Computed values

Within r2SCAN on r2SCAN+rVV10 geometries, a free-standing (100) film of 6 cation layers cut from β (C2/m) Ga2O3 (indexed on a 12.2 × 3.0 × 5.8 Å cell, 2×1 cell, bare, doped with 1 Mg for Ga and 1 interstitial H per 35 Å² cell, dopants in the middle layers) (remark: not checked against measurements) is found to have a solution energy (taking up rock-salt MgO and H2O and giving off β-Ga2O3) of -0.092 eV per Mg and a magnitude of the change on doping in the vacuum-level step of 0.17 eV.